orthorhombic SrEu3Mg4Bi8 (No. 38) was studied in DFT-PBEsol, where its longitudinal speed of sound in a polycrystal equals 2.873 km/s, its transverse speed of sound in a polycrystal equals 1.673 km/s and its elastic Debye temperature equals 179.3 K.